Computed values

When Cu2GaAl3 (#115) is calculated with DFT-r2SCAN, the modulus of elasticity in shear is 57.8 GPa, the Young's modulus is 147 GPa, the Poisson ratio is 0.27, the crystal density is 4.91 g cm⁻³, the bulk modulus is 105 GPa and the A^U is 0.16. When Rb2CeAg2Se4 (#12) is calculated with r2SCAN+rVV10, the modulus of elasticity in shear is 18.6 GPa, the Young's modulus is 47.4 GPa, the Poisson ratio is 0.28, the crystal density is 5.56 g cm⁻³, the bulk modulus is 35.1 GPa and the A^U is 0.28. We ran r2SCAN+rVV10 on C13H21ClO4 (P-1) and found that its modulus of elasticity in shear is 4.7 GPa, its Young's modulus is 12.4 GPa, its Poisson ratio is 0.32, its crystal density is 1.39 g cm⁻³, its bulk modulus is 11.0 GPa and its A^U is 4.5. We ran DFT-r2SCAN on Fe6GaGe (#123) and found that its modulus of elasticity in shear is 68.3 GPa, its Young's modulus is 179 GPa, its Poisson ratio is 0.31, its crystal density is 8.18 g cm⁻³, its bulk modulus is 160 GPa and its A^U is 2.3.